Computed values

Crystal  Case  Method  Remark  C_Q (e²qQ/h) of ¹⁷O [MHz]
amorphous InGaZnO4  O atom (bonded to 1 In, 2 Ga and 1 Zn; 3.75 Å from the defect) at an O vacancy (charge 0; the missing O was bonded to 1 In, 1 Ga and 1 Zn; nearest metals In at 1.4 Å, Ga at 1.6 Å, Zn at 2.3 Å, Zn at 2.8 Å and Zn at 3.0 Å)  LAK on r²SCAN geometries  such values missed their lab check; a learned potential made the glass  -3.19